- Ir on Ta's site in amorphous TaC, mean over sites: PBEsol on r²SCAN geometries (remark: not checked against measurements; a learned potential made the glass; some hops don't start from their lowest state; some hops differ from the host atom's; only 2 sites gave a value; sites were chosen for an easy hop of the host's atom) vacancy binding energy, Eb, with a neighbouring Ta vacancy (positive if attractive) -0.20 eV, activation energy offset from tantalum self-diffusion by vacancy hopping (migration energy difference minus vacancy binding energy) -0.80 eV
- diamond cubic Si [Fd-3m], Ga_Si-Al_Si, net spin 1 μB at charge -1 and 0 μB at charge -2: DFT-r2SCAN (remark: the pair isn't bound at some charges; such values missed their lab check) Franck–Condon energy EFC in final charge state -1, from the ground-state geometry of initial charge state -2 0.16 eV, Huang–Rhys factor S for relaxation in charge state -1 from the geometry of charge state -2 6.8, ħω_eff, charge state q = -1, along the -1/-2 configuration coordinate 24 meV, Franck–Condon energy EFC in final charge state -2, from the ground-state geometry of initial charge state -1 0.18 eV, Huang–Rhys factor S for relaxation in charge state -2 from the geometry of charge state -1 6.6, ħω_eff, charge state q = -2, along the -1/-2 configuration coordinate 27 meV
- (Ba, Ta):ZrO2, antipolar orthorhombic Pbca, Ba/(all cations) = 3.12%, Ta/(all cations) = 6.25%, stress-free, one quasi-random Zr29Ta2BaO64 cell: r²SCAN+rVV10 mean atomic charge of Ta from Bader analysis 3.03 e, mean atomic charge of Zr from Bader analysis 2.69 e, mean atomic charge of Ba from Bader analysis 1.54 e, mean atomic charge of O from Bader analysis -1.34 e
- 2H-AlN, N_i-Ga_Al, charge +3, C1 symmetry, local vibrational mode: the only one, mainly a stretch of N-N: PBEsol at r²SCAN's lattice (remark: the structure may be metastable in r2SCAN) harmonic wavenumber 2044 cm⁻¹